{"compound": "hcp Ru", "system": "+2% uniaxial strain along [1-100], other dimensions held", "method": "EAM (force field)", "strain-induced change in total energy [meV atom⁻¹]": 6.717, "uniaxial normal stress (compression negative) [GPa]": 7.072}